{"formula": "Rh", "sg": "Fm-3m", "case": "Mn-O pair (Mn on Rh's site and interstitial O), 108-site supercell, 4.19 Å apart, sharing 1 host neighbour, O beside 4 Rh", "xc": "r²SCAN", "magnetic moment of Mn [μB]": 3.66, "magnetic moment of O [μB]": 0.01}
{"formula": "Ru", "sg": "P6₃/mmc, hexagonal", "case": "Mn impurity on the (0001) surface, unreconstructed, with the A step (close-packed, with a square microfacet), on the vicinal (01-19) surface with terraces 10.5 Å wide on average, between A and B steps in turn, one Mn per 8.1 Å of step, with Mn in place of a top-layer Ru atom at the step's foot", "xc": "r2SCAN+rVV10 on rescaled PBEsol geometries", "remark": "this functional magnetizes the slab", "magnetic moment of Mn [μB]": 3.6}